Simulation summary

According to PET-OMAD-S (machine-learned potential), monoclinic Sn2Ge3Si3 in Pm (+2.4% biaxial strain in the (001) plane) has an energy relative to the unstrained cell of 10.81 meV/atom and a mean in-plane stress, positive in tension of 2.879 GPa. At the PET-OMAD-S (machine-learned potential) level, trigonal GaAlN2 in P3m1 (+3% biaxial strain in the (0001) plane, other dimensions held) shows an energy relative to the unstrained cell of 27.49 meV/atom and a mean in-plane stress, positive in tension of 12.55 GPa. According to DFT-PBEsol, an isolated sheet of GeP (+1.2% biaxial strain in its plane) has an energy relative to the unstrained cell of 2.771 meV/atom and a mean in-plane stress, positive in tension of 1.140 N/m. According to DFT-PBE, MgCu2Se2 in P-4m2 (+1% uniaxial strain along [100]) has an energy relative to the unstrained cell of 0.343 meV/atom and a uniaxial stress, positive in tension of 0.592 GPa. According to MACE-MPA-0 (machine-learned potential), delafossite LaCuO2 (-1.5% biaxial strain in the (0001) plane) has an energy relative to the unstrained cell of 4.395 meV/atom and a mean in-plane stress, positive in tension of -2.532 GPa. At the SevenNet-l3i5+D3(BJ) (machine-learned potential) level, BaSrZrSnO6 in F-43m (+2.4% biaxial strain in the (001) plane) shows an energy relative to the unstrained cell of 15.96 meV/atom and a mean in-plane stress, positive in tension of 7.052 GPa. At the PET-OMat-S (machine-learned potential) level, monoclinic CdMnS2 in Cm (-1.6% uniaxial strain along [010]) shows an energy relative to the unstrained cell of 0.848 meV/atom and a uniaxial stress, positive in tension of -0.728 GPa. At the DFT-PBEsol level, tetragonal MnCo6Pt in P4/mmm (+1.5% biaxial strain in the (100) plane) shows an energy relative to the unstrained cell of 3.962 meV/atom and a mean in-plane stress, positive in tension of 3.477 GPa.